First-principles data

MnMoB3 (Cmcm) | r2SCAN meta-GGA | resistivity × MFP, worst axis 20.1 ×10⁻¹⁶ Ω m² | transport spin polarisation -9 %
Al2TlBr8 (C2/m) | HSE06 hybrid DFT | calculated minimum direct energy gap 1.32 eV
AlGaCoO4 (P4122) | r2SCAN+U | minimum Al–O interatomic distance 1.79 Å | minimum Ga–O interatomic distance 1.97 Å | minimum Co–O interatomic distance 2.08 Å
FeY3Si3 (C2/m) | r2SCAN meta-GGA | max. atomic-sphere spin moment ms 2.39 μB
K4GeO3N2H4 (P21/c) | r2SCAN shifted to the HSE06 gap | long-wavelength refractive index 1.61 | ε∞ 2.60 | refractive index at a wavelength of 589 nm 1.63 | double refraction at long wavelengths 0.020 | birefringence at 589 nm 0.025 | constringence 37
CuNiCoGe (F-43m) | r2SCAN meta-GGA | max. atomic-sphere spin moment ms 1.41 μB
copper tungsten selenide (P-42m) | r2SCAN+rVV10 | compression modulus 27 GPa
LaIrF6 (Fm-3m) | r2SCAN meta-GGA | compression modulus 85 GPa
GaSbTe2 (R-3m), antimony-121 Mössbauer spectra | r2SCAN+rVV10 | δ(Sb) relative to InSb -5.94 mm/s | Sb quadrupole coupling constant -0.38 mm/s | electric field gradient Vzz at Sb 0.86 ×10²¹ V/m² | EFG asymmetry (Sb) 0.00
Zn2PbRb2S4 (C2/m) | r2SCAN+rVV10 | me* at 7° from a 0.22 m_0 | electron m* (∥ b) 1.4 m_0 | electron mass 7° off the ab-plane normal 1.8 m_0
C12H12N2 (P-1) | r2SCAN+rVV10 shifted to the HSE06 gap | direct absorption onset at α = 1 μm⁻¹ 4.07 eV | calculated E_onset − Eg 0.12 eV | direct absorption onset at α = 10 μm⁻¹ 4.12 eV | direct-transition absorption coefficient α(589 nm) 0.00 per μm | limiting efficiency of a 0.5-micrometre-thick solar cell based on the direct absorption spectrum 0.0 %
SnZn (P63/mmc) | r2SCAN meta-GGA | energy width ΔE of the hyperbolic window 0.00 eV | mean imaginary dielectric constant ε₂ due to interband transitions at wavelengths of 800 to 2500 nm 65
FeCuBaF7 (C2) | r2SCAN+U shifted to the HSE06 gap | n(589 nm) nearly ⊥ ab 1.55 | nb(589 nm) 1.55 | principal refractive index at 589 nm (8° from a) 1.58
Sr5Se7 (P-1) | r2SCAN+rVV10 | C11 62.8 GPa | C12 30.7 GPa | C13 23.2 GPa | C22 71.5 GPa | C23 28.2 GPa | C33 55.3 GPa
Zr5Sb (C2/m) | r2SCAN meta-GGA | average net Bader charge per Zr atom 0.31 e | average net Bader charge per Sb atom -1.55 e
FeCu2SbO6 (P1) | r2SCAN+U shifted to the HSE06 gap | direct absorption onset at α = 1 μm⁻¹ 3.13 eV | calculated E_onset − Eg 0.11 eV | direct absorption onset at α = 10 μm⁻¹ 3.14 eV | direct-transition absorption coefficient α(589 nm) 0.00 per μm | limiting efficiency of a 0.5-micrometre-thick solar cell based on the direct absorption spectrum 3.1 %
Pd2VSe6 (C2/m) | r2SCAN+rVV10 | density of states at the Fermi level 0.37 per eV per atom
PdNb8 (I4/mmm) | r2SCAN meta-GGA | modulus of rigidity (G) 50.8 GPa | Young's modulus (Y) 139 GPa | ν 0.37 | crystal density 8.88 g/cm3 | hydrostatic bulk modulus 184 GPa | universal elastic anisotropy index 0.09
sulfurous dichloride (P21/c) | r2SCAN+rVV10 shifted to the HSE06 gap | long-wavelength refractive index 1.85 | ε∞ 3.42 | refractive index at a wavelength of 589 nm 1.90 | double refraction at long wavelengths 0.265 | birefringence at 589 nm 0.295 | constringence 24
AlNa3B4O9 (P21/m) | r2SCAN shifted to the HSE06 gap | principal refractive index at 589 nm (34° from a) 1.53 | nb(589 nm) 1.55 | RI at 589 nm (25° from the c axis) 1.57
FeBiSrO4 (P21/m) | r2SCAN+U | Bi 6s electron count per atom (filled states) 1.6 | centre of gravity of the occupied Bi 6s states with respect to the top of the valence band -8.47 eV | Bi 6p electron count per atom (filled states) 1.5 | centre of gravity of the occupied Bi 6p states with respect to the top of the valence band -3.32 eV | Fe 3d electron count per atom (filled states) 5.7 | centre of gravity of the occupied Fe 3d states with respect to the top of the valence band -4.85 eV
La2Zn2SbAsO2 (P4mm) | r2SCAN meta-GGA | energy offset between the first and second valence bands 0.00 eV
BaCo2AsP (I4mm) | r2SCAN meta-GGA | L* (CIELAB colour) 68 | CIELAB a* 0.00 | yellowness (b*) 6 | chroma in the CIE L*a*b* colour space 6
Cs2BiCu3F12 (R-3m) | r2SCAN meta-GGA | magnetic moment on the copper atom 0.96 μB